Calculated properties

## amorphous oxide of In and Ga in the atomic ratio 1:5, O atom (bonded to 3 Ga; 3.06 Å from the defect) at an O vacancy (charge 0; the missing O was bonded to 1 In and 2 Ga; nearest metals Ga at 1.5 Å, In at 1.8 Å, Ga at 2.3 Å, Ga at 3.2 Å and Ga at 3.4 Å)
r²SCAN results
remark: not checked against measurements; a learned potential made the glass; with the core hole its sign may differ
initial-state oxygen 1s core-electron binding energy minus its mean value in the film without defects: 0.38 eV
initial-state ΔBE(O 1s) vs. the same atom without the defect: 0.21 eV

## the second transition state in the aqueous cleavage of the Si-Sb bond of SiH2(OH)-SbH2 (a cluster model of antimony-doped silicon) by water (helped by H3PO4), 3 further explicit waters, etchant at 1 mol/L, direct path with no adduct; at this point: H transfer
ωB97M-V/SMD//B3LYP-D4 results
IAO charge on the central Si atom: 1.37 e
intrinsic atomic orbital (IAO) charge of the departing antimony: -0.26 e

## InF3(01-12) surface, ligand transfer F* + SiCl4 → Cl* + SiFCl3, which hands Cl to a top In atom (originally bonded to 6 F), 1.17 nm² surface cell
HSE06-D3(BJ)//r²SCAN+rVV10 results
remark: not checked against measurements
energy of the most stable bound state found, relative to the separated reactants: -1.31 eV
reaction energy from the most strongly bound state found to the separated products: 0.44 eV

## α-Al2O3 (space group R-3c), tungsten interstitial defect, N↑ − N↓ equivalent to 0 μB at q = +4 and 1 μB at q = +3
HSE06 results
remark: the same atoms are lower as another defect; one charge is never the lowest (negative U); the spin is unsure; it has rearranged away from the named sites
configuration coordinate displacement ΔQ for the +4/+3 transition: 1.83 amu^½ Å
ΔR_max between charge states +4 and +3: 0.15 angstrom

## bulk LiF (space group Fm-3m), etch reaction LiF(s) + THF(g) → LiF(THF)(g)
RPBE//r²SCAN+rVV10 results
remark: only r2SCAN+rVV10 has a lab check's verdict
overall ΔE per removed atom: 1.61 eV

## amorphous In-Ga-Zn-O (In:Ga:Zn = 1:1:2), Zn atom (bonded to 4 O; 3.48 Å from the defect) at interstitial H (charge -1; as a hydroxyl; nearest metals Zn at 2.4 Å, Zn at 2.4 Å, Zn at 2.5 Å, Zn at 2.8 Å and In at 2.9 Å)
HSE06 on r²SCAN geometries results
remark: such values missed their lab check; a learned potential made the glass; it may ionize in a larger cell; metals trap two of the electrons, and in HSE06 such forms are almost never as stable as charge +1; includes a lasting rearrangement of the glass
C_Q (e²qQ/h) of ⁶⁷Zn: -10.3 MHz

## bilayer of a-Al2O3 on top of a-In3GaZn2O8, Al atom (bonded to 5 O at 1.75 to 1.91 Å; 2.3 Å from the defect's centre; 5.3 Å into the amorphous Al2O3 from the interface) at interstitial H (charge +1; 3.6 Å into the amorphous Al2O3 from the interface) in a stack
HSE06 ΔSCF results
remark: atoms' shifts narrowly missed their lab check; one small model of the interface; includes a wider rearrangement of the stack; the frozen core made Al's shifts 12% off in test molecules
defect-induced shift in the Al 2p binding energy of the same atom: 0.89 eV

## non-crystalline SiOₓ of composition x = 1.75 (Si40O70 cell), reaction Si-O + HBr → Si-Br + H-O of one molecule with one Si-O bond, at the bond giving the lowest saddle point located
r²SCAN on r²SCAN+rVV10 geometries results
remark: barely checked against measurements; the glass is a bond-switching model; probably about 0.2 eV too low, to judge by coupled cluster on molecules
reaction barrier measured from the molecule's most stable state beside the bond: 0.47 eV

## amorphous In-Ga-Zn-O (In:Ga:Zn = 1:2:1), Ga atom (bonded to 5 O; 3.65 Å from the defect) at an O vacancy (charge +2; the missing O was bonded to 2 Ga and 1 Zn; nearest metals Zn at 2.1 Å, Ga at 2.3 Å, Ga at 2.9 Å, Ga at 3.0 Å and Zn at 3.7 Å)
r²SCAN results
remark: not checked against measurements; a learned potential made the glass; without the cell's charged background, about 0.2 eV higher per unit of positive charge; with the core hole its sign may differ
initial-state gallium 1s core-electron binding energy minus its mean value in the film without defects: 0.27 eV
initial-state ΔBE(Ga 1s) vs. the same atom without the defect: 0.25 eV

## beta-Si3N4 (space group P63/m), Ir on Si's site, charge -2, spin 1/2, about C1 symmetry, nucleus: Si with 4 N at 1.64 to 1.76 Å, 3.12 Å from the atom with the most spin
PBEsol on HSE06 geometries results
remark: the ground state is unsure; the isotropic part lacks core polarization
A_iso(²⁹Si): 5.53 MHz
²⁹Si dipolar hyperfine coupling T (A∥ = a_iso + 2T): -1.31 MHz

## baddeleyite-type HfO2, nitrogen dopant on an oxygen site next to a zirconium dopant on a hafnium site, charge 0, spin 1/2, on the O site with 3 Hf at a mean 2.08 Å, about C1 symmetry, nucleus: O with 3 Hf at 2.05 to 2.13 Å, 2.79 Å from the atom with the most spin
DD-PBE0 on HSE06 geometries results
remark: this charge is never the stable one
isotropic hyperfine interaction with the oxygen-17 nucleus: -6.80 MHz
¹⁷O anisotropic HFCC A_aniso (A∥ = A_iso + 2A_aniso): -4.69 MHz
Voronoi spin population of the atom: 0.028 electrons

## cubic AuAl2 (space group Fm-3m), freestanding 1.04 nm (111) film, atomic layers: 9, termination: Al on Au (both faces), unrelaxed first interlayer spacing: 0.87 Å, temperature: 300 K, current direction: [10-1]
r²SCAN results
remark: not checked against measurements
ballistic conductance normalised to width: 9.24 G₀/nm
area-normalized ballistic conductance: 0.688 ×10¹⁵ S/m²
conductance per unit cross section relative to bulk in the ballistic limit: 0.966
conductivity ratio σ/σ_bulk assuming equal, constant relaxation times: 0.653

## Si dangling bond (backed by two O and one Si) with added Cl near the interface of SiO2 on Si(111), 1.4 angstroms inside the SiO2 (amorphous) from interface 1
HISS results
remark: one site in one model; shallow levels aren't counted; a lower structure may be missing
stable charge state throughout the Si band gap: 0.00 e

## Ca/Sn co-substituted AlN in the layered hexagonal phase, kept flat, with cation-site fractions of 25% and 25%, respectively, σ = 0, single SQS configuration, Al24Ca12Sn12N48
r²SCAN+rVV10 results
remark: not checked against measurements
energy above the wurtzite phase: 204.5 meV per formula unit

## a-In-Ge-O (In:Ge = 5:1) containing an H_i defect, E_F at CBM, ½H2 as reference state, 155-atom structure no. 2
HSE06 results
remark: a learned potential made the glass; not checked against measurements; corrected for the glass's own relaxation
defect formation energy at the lowest-energy site, q = +1: -1.87 eV

## Ru at the Ta-terminated Cu(111)/B1-TaN(111) coincidence interface, areal solute density 1/0.72 nm⁻², commensurate 13:9 surface cells, θ = 13.9°, ε(TaN) = -2.3%, -2.3%
PBEsol results
remark: the same calculation in r2SCAN missed its lab check; an idealized interface, with no sites tried inside the TaN; the partner has distorted; the conductor would break within itself first
Rice-Wang change in work of separation per solute atom, solute on the TaN fracture surface (negative if embrittling): -0.11 eV

## aqueous-phase [Ru(C6H5O7)(OH)(H2O)2], octahedral, triplet, ligand bound by 1 alcohol O and 2 carboxyl O, protonated at carboxyl O; ligand, in any protonation state: citrate
ωB97M-V/SMD//B3LYP-D4 with 12 explicit outer waters results
net IAO charge on the outer-sphere waters: 0.19 e

## clean Ge(001)-(2×1) apart from the reaction site, reaction SiHCl2* → SiHCl* + Cl* (decomposition of an adsorbed fragment; the group's Cl moves to a surface Ge atom that is three or more bonds from its site, and its Si atom bonds to a surface Ge atom that is two bonds from its site) at the two atoms of one dimer (Ge-SiHCl2 and Ge-H), 2.56 nm² surface cell
RPBE//r²SCAN+rVV10 results
remark: r2SCAN+rVV10 missed its lab check on barriers; a state with two lone dangling bonds may have a lower, spin-polarized form; the reference surface relaxed to a lower form
activation energy: 1.21 eV
barrier for the reverse reaction: 0.49 eV

## α-cristobalite SiO2(101) with 4.9 Q3 silanols (single Si-OH) per nm², reaction O-Ni(acac)* + H2S → O-Ni(SH)* + Hacac (co-reactant's ligand exchange; following O-H* + Ni(acac)2 → O-Ni(acac)* + Hacac; the grafted Ni is bonded to one O and one OH of the surface), 1.63 nm² surface cell
r²SCAN+rVV10 results
net Bader charge of the reacting Ni atom at the saddle point: 1.25 e
net Bader charge of the reacting S atom at the saddle point: -0.41 e

## 4H-SiC (space group P63mc), B on C's site next to Ge on Si's site, 4H polytype, charge +1, spin 1, on the hexagonal site of Si and the quasi-cubic site of C, about C1 symmetry, nucleus: Ge with 3 C at 1.94 to 1.96 Å and 1 B at 2.04 Å, part of the defect, 2.04 Å from the atom with the most spin
DD-PBE0 on HSE06 geometries results
remark: the ground state is unsure; the sign means little, as η is near 1
C_Q(⁷³Ge): 14.3 MHz

## cubic Y2O3 (space group Ia-3), N on O's site, net spin 2 μB at charge +3 and 1 μB at charge +2
DD-r²SCAN results
remark: it has rearranged away from the named sites; one charge is never the lowest (negative U); the host also self-traps holes; such values missed their lab check
classical (Franck-Condon) emission energy for radiative hole capture at charge +2: 0.49 eV
vertical photoionization energy for hole emission from charge state +3: 3.27 eV

## amorphous oxide of Ga and Zn in the atomic ratio 1:1, O atom (of a hydroxyl; neighbours Ga at 1.98 Å (which has 5 O), Zn at 2.08 Å (5 O), Zn at 2.25 Å (5 O); H at 0.983 Å; 0.98 Å from the defect) at interstitial H (charge +1; as a hydroxyl; nearest metals Zn at 2.5 Å, Ga at 2.5 Å, Zn at 2.5 Å, Zn at 2.6 Å and Ga at 2.8 Å), 1 eV broadening applied, energy calibrant: measured ZnO peak
LAK with a full core hole on r²SCAN geometries results
remark: not checked against measurements; a learned potential made the glass; includes a lasting rearrangement of the glass
peak absorption cross section at the oxygen K edge (1st peak out of 2): 1.26 Mb
cross section at the 2nd of 2 maxima in the O K-edge NEXAFS: 0.97 Mb

## amorphous In-Zn oxide (In:Zn = 1:2), In atom (bonded to 5 O and 1 H; to 5 O without the defect; 2.24 Å from the defect) at interstitial H (charge -1; as H on metal; nearest metals In at 1.9 Å, Zn at 2.0 Å, In at 2.2 Å, In at 3.2 Å and In at 3.2 Å)
r²SCAN results
remark: such values missed their lab check, which had only other elements; a learned potential made the glass; usually not the lowest form at this charge
¹¹⁵In NQCC (C_Q): -230 MHz
quadrupolar asymmetry parameter η_Q: 0.81

## Si–Si bond cleavage by aqueous NH2O⁻ at the (100)-like SiHF-Si edge site of the H-terminated Si10 cage cluster, 1 M etchant, 3 more waters treated explicitly, associative channel
ωB97M-V/SMD//B3LYP-D4 results
remark: this method missed its lab check
E_el(TS4, H transfer) − E_el(separated reactants): -66.8 kJ mol⁻¹
E_elec(PC) rel. to isolated reactants: -189.4 kJ mol⁻¹

## reaction Cu(hfac)2(g) + 2 Al(CH3)3(g) → Cu(s) + 2 Al(hfac)(CH3)2(g) + 2 CH3(g), hfac: hexafluoroacetylacetonate
ωB97M-V with measured sublimation enthalpies results
remark: this method missed its lab check
enthalpy change of the reaction at 298 K: -1.33 eV

## the reaction SiH3N(CH3)2* → SiH2N(CH3)2* + H* on Si-terminated tetragonal MoSi2(112) precovered with 16.9 Si per nm², 1.24 nm² cell
RPBE//rev-vdW-DF2 results
remark: the layer has a lower arrangement that the search missed; the surface itself rearranges; the layer rearranges into a lower form than its reference
transition-state energy referenced to the vapor-phase reactant: 0.90 eV

## gaseous InEtCl, name: chloro(ethyl)indium
G0W0@ωB97X-D3(BJ)//ωB97X-D3(BJ) results
remark: not checked against measurements
binding energy of occupied level 13, counted from the highest, with levels of like energy grouped: 24.2 eV
binding energy of occupied level 14, counted from the highest, with levels of like energy grouped: 24.7 eV
binding energy of occupied level 15, counted from the highest, with levels of like energy grouped: 24.7 eV
binding energy of occupied level 16, counted from the highest, with levels of like energy grouped: 24.8 eV

## amorphous In-Ga oxide (In:Ga = 1:1), O atom (bonded to 1 In and 2 Ga; 3.45 Å from the defect) at interstitial H (charge +1; as a hydroxyl; nearest metals In at 2.5 Å, Ga at 2.7 Å, In at 2.7 Å, In at 2.8 Å and Ga at 2.9 Å)
r²SCAN results
remark: such values missed their lab check; a learned potential made the glass
¹⁷O quadrupolar coupling constant C_Q: 4.52 MHz
quadrupolar asymmetry parameter η_Q: 0.52

## initially adsorbate-free anatase TiO2(001) with 3.1 × 10¹⁴ O atoms/cm² replaced, 2 F for each O, 1.28 nm² surface cell
HSE06//r²SCAN+rVV10 results
remark: the starting surface has a lower form
highest occupied energy level in the top half of the slab with respect to vacuum: -9.71 eV
lowest empty level of the top half of the slab, measured from vacuum: -5.74 eV

## w-AlN, beryllium dopant on an aluminum site next to a sulfur dopant on a nitrogen site, most favourable atomic arrangement for each defect charge
HSE06 results
remark: not checked against measurements
E_f(strained) − E_f(unstrained) for q = +1 at E_F = E_VBM, hydrostatic ΔV/V_0 = -1.5%: 189 meV
E_f(strained) − E_f(unstrained) for q = +1 at E_F = E_VBM, hydrostatic ΔV/V_0 = +1.5%: -191 meV
E_form(ε_biax = -2%) − E_form(ε_biax = 0), (001) plane, q = +1, E_F = E_V: 214 meV
E_form(ε_biax = +2%) − E_form(ε_biax = 0), (001) plane, q = +1, E_F = E_V: -195 meV
formation energy at -1% strain under [100] uniaxial stress relative to the unstrained crystal, charge state +1, energetically most favourable orientation, Fermi level at the valence band maximum: 9 meV
formation energy at +1% strain under [100] uniaxial stress relative to the unstrained crystal, charge state +1, energetically most favourable orientation, Fermi level at the valence band maximum: -45 meV

## O2 on bare WC(0001) (W termination), undissociated, 1.14 molecules/nm²
r²SCAN+rVV10 results
remark: at best metastable, as a reacted form is lower in r2SCAN+rVV10
net QTAIM charge of the adsorbate: -0.62 e
adsorbate-induced work function change: 0.36 eV
modulus of the adsorbate's Hirshfeld-projected spin magnetic moment: 0.55 Bohr magnetons

## reaction Ti(N(CH3)2)2Cl2* → Ti(N(CH3)2)Cl2* + N(CH3)2* on Al-terminated Al3Ti(110) precovered with 17.1 H per nm², surface cell area 1.4 nm²
RPBE//rev-vdW-DF2 results
remark: the layer rearranges into a higher form than its reference, and a lower one may exist; the search may have missed a lower arrangement of the layer; the reactant is unbound in this method, so this means little
transition-state energy relative to the adsorbed reactant: 0.51 eV